InGa₂P₃ (I4̄m2, no. 119), Ge atom occupying a Ga lattice site (Ge(Ga)), substitution level 1/10 | PBEsol | substitution energy: 1.55 eV
YInGa₂Al₄O₁₂ (R3, no. 146) | r2SCAN (remark: doubtful: it includes the strain energy of another functional's geometry) | energy of mixing from YGaAl2O6 and InGaAl2O6 in the R32 structure: -2.783 meV/atom
NaLiSi₄N₆ (Cm, no. 8) | PET-MAD-S 1.6 (machine-learned potential) | volume: 10.2 Å³ per atom
(112̄0) HgZnTe₂ surface (P3m1, no. 156), 9.0 Å thick film | HSE06 | theoretical band gap: 1.88 eV